Computed values

La4FeCuCo2Ge8 (Cm, No. 8), under biaxial strain of -3% in the (001) plane by HSE06 -> calculated band gap 0.00 eV
NiCo4Ge2 (R-3m) by HISS -> calculated band gap 0.00 eV
FePdAs (P4/nmm) by HSE06 -> calculated band gap 0.00 eV
Sc2Ga2SnO8 (C2/m, No. 12) by evGW0@r2SCAN -> calculated band gap 5.33 eV